DFT results

When P42/mnm GeO2(101) on R-3 MnTiO3(0001) is calculated with r2SCAN+rVV10 with HSE06 band edges, the valence offset (film less substrate) is -2.58 eV and the conduction offset (film less substrate) is -2.18 eV. We ran r2SCAN+rVV10 on SiC$_2$N$_4$(100) with a WB(001) overlayer, fit 2 and found that its shortest distance across is 1.49 Å. We ran r2SCAN+rVV10 on GeSe(100) with a BeTe(110) overlayer and found that its work of separation is 0.252 J/m², its shortest distance across is 3.50 Å and its interface dipole is -0.157 eV. When F-43m CdS(110) on C2/c Ba2ZnO3(001), fit 3 is calculated with r2SCAN+rVV10 with HSE06 band edges, the valence offset (film less substrate) is -0.106 eV and the conduction offset (film less substrate) is -2.46 eV. We ran r2SCAN+rVV10 with HSE06 band edges on ScAl$_3$(110) on an In$_2$O$_3$(110) substrate (remark: this method failed a lab check: a barrier's change between two metals on one substrate) and found that its electron barrier is -0.601 eV and its hole barrier is 3.20 eV. When monoclinic ZrO$_2$(110) deposited on TiO$_2$(100) (P4$_2$/mnm) is calculated with r2SCAN+rVV10 with HSE06 band edges, the valence offset (film less substrate) is 0.132 eV and the conduction offset (film less substrate) is 1.96 eV. We ran r2SCAN+rVV10 with HSE06 band edges on MgCO$_3$(10$\bar{1}$4) deposited on rhombohedral Ga$_2$O$_3$(10$\bar{1}$1) and found that its valence offset (film less substrate) is -0.310 eV and its conduction offset (film less substrate) is 2.21 eV. When VSbO4 (I41md) is calculated with r²SCAN, the volume is 11 Å³/atom.